We ran DFT (r2SCAN) on elemental ruthenium (space group P63/mmc) (remark: without LO-TO splitting) and found that its highest-frequency Γ mode without LO–TO splitting is 230 1/cm.
When ordered ZnSe0.4Te0.6 (space group I-4m2) is calculated with PET-OMat-S+D3(BJ) (machine-learned potential), the elastic stiffness c44 is 32.12 GPa, the Poisson's ratio from the Hill-averaged bulk and shear moduli is 0.308, the polycrystalline longitudinal elastic wave velocity v_l is 3.890 km/s, the transverse sound velocity v_t of the polycrystalline aggregate is 2.050 km/s and the θ_D from elastic constants is 230.6 K.
When ordered Cd0.25Zn0.75O (space group Cm) (+1% biaxial strain in the (100) plane) is calculated with DFT (PBEsol), the strain energy is 1.371 meV per atom and the average in-plane normal stress (+ tensile, − compressive) is 1.698 GPa.
When Zr2TiGeO8 (space group Cm) is calculated with DFT (PBEsol) (remark: doubtful), the orientationally averaged effective hole mass (harmonic average) is 7.498 m0.
When TiLaKO4 (space group I4mm) is calculated with r2SCAN+rVV10 (remark: doubtful: it includes the strain energy of another functional's geometry), the formation enthalpy is -3.30 eV atom⁻¹.
When Ga2BaAs2 (space group P21/c) is calculated with PBE0, the calculated minimum vertical band gap is 2.537 eV.
We ran PET-MAD-S 1.6 (machine-learned potential) on Ta2NbSi6 (space group C2/m) (remark: without LO-TO splitting) and found that its highest-frequency Γ mode without LO–TO splitting is 344 1/cm.
We ran PET-OMat-S (machine-learned potential) on TaSi2CGe2 (space group Imm2) and found that its lowest optical phonon frequency at Γ (imaginary shown as negative) is 41.91 1/cm.